Compound	Symmetry	Case	Theory	Result
In4N3Sb	Pm	-	GGA-PBEsol	volume per atom 19.1 Å^3/atom
TiRh4Zn2Ga	P4/mmm	-	LDA+SOC	electronic DOS in a window of about ±0.2 eV centered on the Fermi energy 0.221 states/eV per atom
LaZnGe	P4/nmm	-	GGA-PBEsol	E_f -0.41 eV/atom
Sn3Si5	P-43m	-	GGA-PBEsol	volume per atom 25.0 Å^3/atom
Ir2PdMg3	Cmmm	-	HSE	electronic DOS in a window of about ±0.2 eV centered on the Fermi energy 0.289 states/eV per atom; modulus of rigidity (Hill average) 72.86 GPa; isotropic Young's modulus in the Voigt–Reuss–Hill (VRH) scheme 186.0 GPa; isotropic Poisson ratio (VRH) 0.276; vL (polycrystal) 4.749 km s⁻¹; shear sound speed (polycrystalline) 2.641 km s⁻¹
R-niobium pentoxide	C2/m	under uniaxial strain of -3% in the [001] direction	r²SCAN+D3(BJ)-ATM	strain-induced change in total energy 10.24 meV per atom; σ (uniaxial, tension positive) -8.453 GPa
Ti3Sn	Pmmn	keeping the Ti3Al lattice	PBEsol+SOC	electronic DOS in a window of about ±0.2 eV centered on the Fermi energy 1.021 states/eV per atom
BaPtInSn2	Imm2	-	r²SCAN	unit-cell parameter a 4.808 Å; b lattice parameter 4.954 Å; c 11.38 Å; calculated density 8.393 g/cc; mean nearest-neighbor separation 2.850 Å